Simulation summary

According to HSE06, Al5Sb3Te3 (Pmm2, orthorhombic) (under biaxial strain of +1% in the (001) plane) has a theoretical min. direct gap of 1.561 eV, an energy difference ΔE with respect to the unstrained lattice of 1.332 meV atom⁻¹ and an average in-plane normal stress (+ tensile, − compressive) of 0.711 GPa.